{"formula": "bare (111) face of Cu₂O", "case": "surface Cu atom (bonded to 2 H and O, and to C of the adsorbate; 0.7 Å below the adsorbate-free surface's top heavy atom) beside reacted AlEt3 (split into C4H10Al (on Cu and O) and C2H5O (with O from the slab, with no bond to the surface)), adsorbate coverage of 0.81 per nm²", "xc": "PBEsol ΔSCF on r²SCAN+rVV10 geometries", "remark": "its lab check passed, but had no case like this; another termination may be more stable; the surface is metastable, as it has a lower form; other products may be lower; less sure for a transition metal in a compound", "ΔE_B(Cu 2p3/2) relative to the substrate line [eV]": 0.58}
{"formula": "(101) surface of α-cristobalite SiO₂ with a single-silanol density of 4.9 nm⁻²", "case": "Cu atom (in C5H7CuO2; bonded to 2 O, and to O of the surface) of the adsorbed product of the step O-H* + Cu(acac)2 → O-Cu(acac)* + Hacac, adsorbate coverage of 0.61 per nm²", "xc": "PBEsol ΔSCF on r²SCAN+rVV10 geometries", "remark": "not checked against measurements; the product may have lower forms; less sure, as electrons probably drifted into a level that the hole pulls down; about the mean of a spin-split line; less sure for a transition metal in a compound", "core-level Cu 2p3/2 binding-energy shift (relative to Cu bonded to 2 O and 2 C in gaseous Cu(hfac)(vtms)) [eV]": -0.61}